Computed values

| Crystal | Symmetry | System | Method | Remark | Magnetic moment [μB/atom] | experimental value |
|---|---|---|---|---|---|---|
| Fe3Co3Ni2 | Pmmm | at 2 GPa | PBEsol | - | 1.66 | - |
| FePtPd2Ni4 | P4mm | - | LDA | - | 0.79 | - |
| monoclinic Mg2Cr2Nb2O9 | C2, #5 | - | PBE+U | - | 0.53 | - |
| RbNiF4 | Pmmn | - | PBE+U | - | 0.00 | - |
| orthorhombic GdHf2SiC | Cmcm, #63 | - | PBE+U | - | 0.00 | - |
| orthorhombic FeVO4 | Cmcm, #63 | +2.25% shear strain between [010] and [001] | LDA | - | 0.64 | - |
| orthorhombic PdNi2 | Immm, #71 | +1.5% uniaxial strain along [001], other dimensions held | AM05 | - | 0.58 | - |
| LiCoPtO4 | Imma | - | r2SCAN | - | 0.00 | - |
| monoclinic Na3FeTi7O17 | Cm, #8 | - | r2SCAN | - | 0.18 | - |
| orthorhombic FeCoB2 | Imma, #74 | - | PBE | - | 0.33 | - |
| rhombohedral Th2Co17 | R-3m, #166 | -3% uniaxial strain along [11-20] | PBEsol | - | 1.21 | unstrained Th2Co17 (Th2Zn17 type, R-3m): saturation moment per atom = 1.27 μB (0 K) |
| hexagonal MoReS4 | P-6m2, #187 | - | LAK | - | 0.17 | - |
| Sr2RuFeO6 | P4/mmm | +1.5% uniaxial strain along [110] | HSEsol | - | 0.75 | - |
| cubic RuNi2Al | Fm-3m, #225 | on the lattice of MnNi2Al | PBEsol | - | 0.26 | - |
| Fe2CoNi3B6 | Amm2 | -2.25% biaxial strain in the (010) plane, other dimensions held | PBEsol | - | 0.15 | - |
| tetragonal Ba2FeNbO6 | P4/mmm, #123 | - | HSEsol | not the ground state | 0.49 | - |